Computed values

Q: What does r2SCAN+rVV10 give for SnIrTe4 in C2/m?
A: The real part of the dielectric function at 633 nm is 6.4 and the ε_2 at 633 nm is 23.

Q: What does r²SCAN give for TiPd2Au3 in P21/m?
A: The real part of the dielectric function at 633 nm is 7.2 and the ε_2 at 633 nm is 36.